Calculated properties

t-ZrO₂:Cr (P42/nmc) with 12.5% Cr on the cation sublattice and 3.12% charge-compensating V_O on the O sublattice, zero stress, one Zr₂₈Cr₄O₆₂ special quasirandom structure (SQS) | r2SCAN+rVV10 (remark: the tetragonal cell is distorted, and is tetragonal only on average) | effective coordination number of chromium 5.3 | mean Cr bond length 1.985 Å | effective coordination number of zirconium 6.6 | mean Zr bond length 2.143 Å | effective coordination number of oxygen 3.3 | mean O bond length 2.124 Å
Cr-doped monoclinic ZrO₂ (P21/c) with Cr on 18.8% of cation sites and charge-compensating vacancies on 4.69% of O sites, zero stress, one Zr₂₆Cr₆O₆₁ special quasirandom structure (SQS) | r2SCAN+rVV10 | effective coordination number of chromium 5.2 | mean Cr bond length 1.989 Å | effective coordination number of zirconium 6.5 | mean Zr bond length 2.129 Å | effective coordination number of oxygen 3.3 | mean O bond length 2.102 Å
polar orthorhombic (Pca21) HfO₂ with Cr on 12.5% of the cation sites and compensating vacancies on 3.12% of the O sites, zero stress, one Hf₂₈Cr₄O₆₂ special quasirandom structure (SQS) | r2SCAN+rVV10 | effective coordination number of chromium 5.8 | mean Cr bond length 2.013 Å | effective coordination number of hafnium 6.5 | mean Hf bond length 2.119 Å | effective coordination number of oxygen 3.3 | mean O bond length 2.105 Å